Simulation summary

crystal, method, remark, result
"BP with 10^19.3 beryllium dopant atoms per cubic centimetre, synthesized at 1100 °C with the anion share set to 0.7", VASP (PBEsol with hybrid band edges), -, common logarithm of the number of holes per cubic centimeter 19.30; log10 of the compensating charge concentration in cm⁻³ 16.2; chemical-potential supersaturation 0.360 eV
"4H-SiC, doped with 10^18.4 cm⁻³ Al, grown at 2175 °C with anion share 1 and 10^−3.5 bar of hydrogen", our DFT code (r2SCAN), "hydrogen from H2 or its compound with the anion, whichever gives it the lower chemical potential", common logarithm of the number of holes per cubic centimeter 17.75; acceptor ionisation energy 0.160 eV; log10 of the compensating charge concentration in cm⁻³ 13.68; chemical-potential supersaturation -1.76 eV
"GaSb with 10^18.82 magnesium dopant atoms per cubic centimetre, synthesized at 550 °C with the anion share set to 0.6", our DFT code (r2SCAN), -, common logarithm of the number of holes per cubic centimeter 18.83; acceptor ionisation energy 0.0102 eV; chemical-potential supersaturation -0.286 eV
"InSe, doped with 10^17.45 cm⁻³ P, grown at 650 °C with anion share 1", our DFT code (r2SCAN), -, common logarithm of the number of holes per cubic centimeter 17.09; acceptor ionisation energy 0.109 eV; log₁₀ of the solubility C_sol in cm⁻³ 17.09; chemical-potential supersaturation 0.0713 eV
Zn-doped CuGaS2 (10^16 cm⁻³) grown at 950 °C with an anion share of 1 and a Cu share of 1, VASP (PBEsol with hybrid band edges), -, common logarithm of the number of holes per cubic centimeter 18.33; log10 of the compensating charge concentration in cm⁻³ 19.54; log₁₀ of the solubility C_sol in cm⁻³ 21.34; chemical-potential supersaturation -1.37 eV
"CdTe with 10^17.3 arsenic dopant atoms per cubic centimetre, synthesized at 600 °C with the anion share set to 0.1", VASP (PBEsol with hybrid band edges), -, common logarithm of the number of holes per cubic centimeter 16.69; acceptor ionisation energy 0.0729 eV; log₁₀ of the solubility C_sol in cm⁻³ 18.39; chemical-potential supersaturation -0.293 eV
"ZnSe with 10^15.87 lithium dopant atoms per cubic centimetre, synthesized at 1000 °C with the anion share set to 0.45", VASP (PBEsol with hybrid band edges), -, common logarithm of the number of holes per cubic centimeter 15.71; log₁₀ of the solubility C_sol in cm⁻³ 20.82; chemical-potential supersaturation -1.18 eV
"SnSe, doped with 10^16 cm⁻³ Na, grown at 540 °C with anion share 0.5", our DFT code (r2SCAN), -, common logarithm of the number of holes per cubic centimeter 19.73; log10 of the compensating charge concentration in cm⁻³ 14.58; log₁₀ of the solubility C_sol in cm⁻³ 20.35; chemical-potential supersaturation -0.849 eV
"BAs with 10^17 beryllium dopant atoms per cubic centimetre, synthesized at 900 °C with the anion share set to 1", "HSE (25% exact exchange, 33% in cubic BN) defect energies in mass action", -, common logarithm of the number of holes per cubic centimeter 16.95; chemical-potential supersaturation -0.826 eV
"silicon containing 10^19.4 aluminum atoms per cm³, grown in a 10^−1.5 bar hydrogen atmosphere at 1200 °C and then heat-treated at 650 °C", VASP (PBEsol), -, common logarithm of the number of holes per cubic centimeter 19.40; acceptor ionisation energy 0.0310 eV; log₁₀ of the solubility C_sol in cm⁻³ 19.69; chemical-potential supersaturation -0.0902 eV
"CuGaSe2–CuInSe2 alloy (10% CuInSe2) doped with Zn to 10^15.7 cm⁻³, grown at 550 °C, anion share 1, copper share 1 and a hydrogen partial pressure of 10^0 bar, with a post-growth anneal at 350 °C", VASP (PBEsol), -, common logarithm of the number of holes per cubic centimeter 20.83; log10 of the compensating charge concentration in cm⁻³ 18.51; chemical-potential supersaturation -0.950 eV
"GaSe with 10^18.35 phosphorus dopant atoms per cubic centimetre, synthesized at 900 °C with the anion share set to 1", HSE06 defect energies in mass-action equilibrium, -, common logarithm of the number of holes per cubic centimeter 15.92; log10 of the compensating charge concentration in cm⁻³ 15.67
"GaAs, doped with 10^18.4 cm⁻³ Zn, grown at 750 °C with anion share 0.55", our DFT code (r2SCAN), -, common logarithm of the number of holes per cubic centimeter 18.40; acceptor ionisation energy 0.0222 eV; chemical-potential supersaturation -0.962 eV
"CdTe with 10^16.75 arsenic dopant atoms per cubic centimetre, synthesized at 1000 °C with the anion share set to 0.2", HSE (33% exact exchange) defect energies in mass action, -, common logarithm of the number of holes per cubic centimeter 16.70; log₁₀ of the solubility C_sol in cm⁻³ 19.53; chemical-potential supersaturation -1.19 eV
"GaSb, doped with 10^16.1 cm⁻³ Zn, grown at 500 °C with anion share 0.2 and 10^−1 bar of hydrogen, annealed at 400 °C", VASP (PBEsol), -, common logarithm of the number of holes per cubic centimeter 19.46; acceptor ionisation energy 0.0105 eV; log₁₀ of the solubility C_sol in cm⁻³ 20.46; chemical-potential supersaturation -0.970 eV
"Si with 35% Ge, doped with 10^19.5 cm⁻³ Ga, grown at 900 °C", "HSE (25% exact exchange in Si, 33% in Ge) defect energies with mass action", -, common logarithm of the number of holes per cubic centimeter 19.50; log₁₀ of the solubility C_sol in cm⁻³ 20.07; chemical-potential supersaturation -0.277 eV
"GaP doped to 10^20.7 cm⁻³ with zinc, grown at 1000 °C in 10^−1 bar of hydrogen with the anion chemical potential a fraction 0.7 of the way from the anion-poor to the anion-rich limit, and subsequently annealed at 475 °C", our DFT code (r2SCAN), -, common logarithm of the number of holes per cubic centimeter 20.66; log10 of the compensating charge concentration in cm⁻³ 19.23; chemical-potential supersaturation 0.269 eV
"WSe2 doped to 10^20.5 cm⁻³ with niobium, grown at 1100 °C in 10^−1.5 bar of hydrogen with the anion chemical potential a fraction 0.62 of the way from the anion-poor to the anion-rich limit, and subsequently annealed at 475 °C", VASP (PBEsol), -, common logarithm of the number of holes per cubic centimeter 20.50; acceptor ionisation energy 0.0789 eV; log₁₀ of the solubility C_sol in cm⁻³ 21.23; chemical-potential supersaturation -0.505 eV
Ge:Ga ([Ga] = 10^20.08 cm⁻³) grown at 800 °C, VASP (PBEsol), -, common logarithm of the number of holes per cubic centimeter 20.08; acceptor ionisation energy 0.00790 eV; chemical-potential supersaturation -0.618 eV
"Si with 10% Ge, doped with 10^19.45 cm⁻³ Ga, grown at 425 °C", our DFT code (r2SCAN), -, common logarithm of the number of holes per cubic centimeter 19.45; acceptor ionisation energy 0.0367 eV; chemical-potential supersaturation 0.129 eV
"GaAs, doped with 10^16.8 cm⁻³ Be, grown at 900 °C with anion share 0.5", VASP (PBEsol), -, common logarithm of the number of holes per cubic centimeter 16.86; acceptor ionisation energy 0.0202 eV; log₁₀ of the solubility C_sol in cm⁻³ 20.77; chemical-potential supersaturation -1.51 eV
"WS2 with 10^19.5 niobium dopant atoms per cubic centimetre, synthesized at 700 °C with the anion share set to 0.7", VASP (PBEsol), -, common logarithm of the number of holes per cubic centimeter 18.99; log₁₀ of the solubility C_sol in cm⁻³ 20.61; chemical-potential supersaturation -0.582 eV
"GaSb–AlSb mixed crystal with 12% AlSb and Mg impurities at a density of 10^19.8 cm⁻³ (growth conditions: 700 °C, anion share 1)", VASP (PBEsol with hybrid band edges), -, common logarithm of the number of holes per cubic centimeter 19.75; log₁₀ of the solubility C_sol in cm⁻³ 19.47; chemical-potential supersaturation 0.130 eV
"beryllium-doped GaAs containing 20 mol% GaP, with a dopant concentration of 10^19 cm⁻³, after growth in 10^−1 bar of hydrogen at 900 °C and anion share 0.57 followed by annealing at 550 °C", HSE (33% exact exchange) defect energies in mass action, -, common logarithm of the number of holes per cubic centimeter 18.97